Simulation summary

- Cd₂TeS (P4/mmm): GGA-PBEsol ρ 6.761 g cm⁻³, mean distance to the closest neighbouring atom 2.866 Å, cell length a 4.054 Å, unit-cell parameter c 5.747 Å, average of the 6 shortest interatomic distances from the Cd site 2.869 Å
- PbSnO₂Te (I4mm): GGA-PBEsol ρ 8.375 g cm⁻³, mean distance to the closest neighbouring atom 2.421 Å, cell length a 3.778 Å, unit-cell parameter c 13.49 Å, average of the 12 shortest interatomic distances from the Te site 3.448 Å
- Hf₃N₂O₃ (Cmcm): GGA-PBEsol ρ 9.279 g cm⁻³, mean distance to the closest neighbouring atom 2.076 Å, cell length a 4.014 Å, average of the 6 shortest interatomic distances from the Hf site 2.123 Å
- Ge3SSe2 (P-3m1): GGA-PBEsol ρ 5.464 g cm⁻³, mean distance to the closest neighbouring atom 2.731 Å, cell length a 3.882 Å, unit-cell parameter c 9.498 Å, average of the 6 shortest interatomic distances from the Ge site 2.744 Å
- SnZrSe₄ (P3̄m1): PBE+D3(BJ) ρ 5.817 g cm⁻³, mean distance to the closest neighbouring atom 2.706 Å, cell length a 3.788 Å, unit-cell parameter c 24.16 Å, average of the 6 shortest interatomic distances from the Zr site 2.696 Å
- InB₂As₂P (P3m1): GGA-PBEsol ρ 5.289 g cm⁻³, mean distance to the closest neighbouring atom 2.119 Å, cell length a 3.202 Å, unit-cell parameter c 22.43 Å, average of the 4 shortest interatomic distances from the B site 1.998 Å
- In (Fm-3m): GGA-PBE ρ 6.921 g cm⁻³, mean distance to the closest neighbouring atom 3.390 Å, cell length a 4.794 Å, average of the 12 shortest interatomic distances from the In site 3.390 Å; vs experiment: In (A6, I4/mmm): density 7.31 g/cm³ (298 K)
- Ba2AgSb (Fm-3m), +3% biaxial strain in the (001) plane: GGA-PBEsol ρ 5.810 g cm⁻³, mean distance to the closest neighbouring atom 3.606 Å, shortest center-to-vertex distance in the Sb coordination polyhedron 3.606 Å, d_max from Sb to its first coordination shell 3.606 Å, lattice strain perpendicular to the (001) planes -1.757 %
- NaRb₃H₄ (C2): r²SCAN ρ 2.500 g cm⁻³, mean distance to the closest neighbouring atom 2.732 Å, cell length a 8.086 Å, unit-cell edge length b 16.29 Å, unit-cell parameter c 6.929 Å, cell angle beta (conventional cell) 124.4 °
- TaMoGeSi₃ (Amm2): GGA-PBEsol ρ 8.436 g cm⁻³, mean distance to the closest neighbouring atom 2.651 Å, cell length a 4.603 Å, unit-cell edge length b 4.606 Å, unit-cell parameter c 8.054 Å, average of the 10 shortest interatomic distances from the Ta site 2.669 Å
- B2 RuAl (Pm3̄m), -0.8% uniaxial strain along [001]: GGA-PBEsol ρ 8.092 g cm⁻³, mean distance to the closest neighbouring atom 2.575 Å, shortest center-to-vertex distance in the Al coordination polyhedron 2.575 Å, d_max from Al to its first coordination shell 2.575 Å, average lateral strain 0.256 %; vs experiment: unstrained RuAl (CsCl type (B2), Pm-3m): density 7.87 g/cm³ (theoretical density)
- CoPdGe₂Si₂ (R3̄m): GGA-PBEsol ρ 6.751 g cm⁻³, mean distance to the closest neighbouring atom 2.367 Å, cell length a 3.899 Å, unit-cell parameter c 20.56 Å, average of the 8 shortest interatomic distances from the Pd site 2.558 Å